First-principles data

r2SCAN+rVV10 predicts that free-standing α-Al₂O₃ in the corundum structure (R-3c, (0001) slab, thickness = 7 cation layers) (1 scandium in place of aluminum per 78 Å² cell, second cation layer, clean surfaces, 2×2, Miller indices from a 4.8×4.8×13.0 Å cell) (remark: this method missed its lab check) has an E_seg (vs. film center, < 0 favorable) of -0.120 eV per Sc.
r2SCAN+rVV10 gives a free-standing La₂O₃ (0001) thin film of 6 cation layers (hexagonal, P-3m1) (1 scandium in place of lanthanum per 53 Å² cell, second cation layer, clean surfaces, 2×2, Miller indices from a 3.9×3.9×6.1 Å cell) (remark: this method missed its lab check) an E_seg (vs. film center, < 0 favorable) of -0.125 eV per Sc.
one-shot HSE06 on r2SCAN+rVV10 orbitals and geometries gives a freestanding anatase (I41/amd) TiO₂ (101) slab with 6 cation layers (2×1 cell, bare, 2 Sc on Ti sites and 1 O vacancy per 39 Å² cell, dopants in the outermost cation layer) (remark: the same calculation in r2SCAN+rVV10 missed its lab check) an E_seg (vs. film center, < 0 favorable) of 0.106 eV per Sc.
r2SCAN on r2SCAN+rVV10 geometries predicts that a free-standing (-111) film of 6 cation layers cut from monoclinic (P21/c) ZrO2 (bare, doped with 2 Sc for Zr and 1 O vacancy per 44 Å² cell, dopants in the outermost cation layer) (remark: the same calculation in r2SCAN+rVV10 missed its lab check) has an E_seg (vs. film center, < 0 favorable) of -0.592 eV per Sc.